At the r²SCAN+rVV10 level, CsCoFeO₄ in I4̄, #82 shows an enthalpy of formation of -1.53 eV per atom. According to DD-r²SCANH with spin-orbit coupling, NaBrF4 in I4/mcm has a DD-r²SCANH Eg(min. direct) − Eg(fundamental) of 0.00 eV. At the DFT-PBE level, Na2CdH4 in Fddd shows a total magnetic moment per atom of 0.00 μ_B/atom. According to DFT-r2SCAN, RbInH₂ in Cmcm, #63 has a mass density of 3.53 g/cc and a cohesive energy of 2.19 eV per atom. According to DFT-r2SCAN, KTl in Fd3̄m, #227 has a mass density of 6.13 g/cc, a ΔE vs. competing phases of 37 meV/atom, a cohesive energy of 1.61 eV per atom and a DOS at the Fermi level of 0.22 per eV per atom. At the DFT-r2SCAN level, NaMgIrH₆ in P3m1, #156 shows a total magnetic moment per atom of 0.00 μ_B/atom. According to DFT-HSE06, ThHfO₄ in P4̄m2, #115 has an atomic volume of 12.6 Å3/atom. According to DFT-PBE, Zr₃Fe in Cmcm, #63 has a total magnetic moment per atom of 0.00 μ_B/atom. According to r²SCAN+rVV10, CrCl₂·2H₂O in C2/m, #12 has a mass density of 2.36 g/cc, a ΔE vs. competing phases of 34 meV/atom and a cohesive energy of 3.60 eV per atom. At the r²SCAN+rVV10 level, Cs₂KP in P6₃/mmc, #194 shows an atomic volume of 40.5 Å3/atom. At the DFT-HSE06 level, Zn2SnSe4 in I-42m shows a calculated smallest valence-to-conduction band separation at the same k-point of 2.06 eV and a mass density of 5.11 g/cc. At the DFT-r2SCAN level, CsCl-type LaTl in Pm3̄m, #221 shows an enthalpy of formation of -0.54 eV per atom. At the r²SCAN+U level, KV₃O₆ in C2/c, #15 shows a mass density of 3.36 g/cc and a ΔE vs. competing phases of 70 meV/atom. According to DFT-r2SCAN, Nb₄ReN₃H₂ in P6̄m2, #187 has a total magnetic moment per atom of 0.00 μ_B/atom. At the DFT (HSE06) level, ilmenite-type NiMnO₃ (start: HSE06) shows a HSE06 starting-point band gap for G0W0 of 3.29 eV. According to DFT-PBE, ScAlO₃ (scandium aluminate) in R3̄, #148 has a calculated band-gap energy of 4.46 eV. According to DFT-r2SCAN, Ba₂MnFeO₆ in R3̄m, #166 has a mass density of 6.22 g/cc, a ΔE vs. competing phases of 5 meV/atom and a cohesive energy of 5.34 eV per atom. At the DFT-r2SCAN level, NaLa2OsO6 in P21/c shows a total magnetic moment per atom of 0.00 μ_B/atom. At the DFT-HSE06 level, HgSnF₈ in P1̄, #2 shows a calculated smallest valence-to-conduction band separation at the same k-point of 1.83 eV. According to DFT-r2SCAN, Co₂Al₂Se₂S₃ in C2, #5 has a maximum on-site magnetic moment of 2.27 Bohr magnetons, a magnetic polarization J of 0.00 T and an energy of the lowest non-ferromagnetic order relative to the ferromagnetic state of -84 meV per magnetic atom. At the DFT-r2SCAN level, Pt₂Sn₃Bi₃ in R3̄, #148 shows an atomic volume of 28.0 Å3/atom. According to DFT-r2SCAN, CsOsF₆ (cesium hexafluoroosmate(V)) in F4̄3m, #216 has a mass density of 3.80 g/cc, a ΔE vs. competing phases of 41 meV/atom and a cohesive energy of 4.15 eV per atom. According to r²SCAN+rVV10, Sr3P2S8 in P-3m1 has an enthalpy of formation of -1.39 eV per atom. At the DFT-r2SCAN level, AcBeSi in P6₃/mmc, #194 shows a modulus of rigidity of 63 GPa and a Young's modulus of 148 GPa.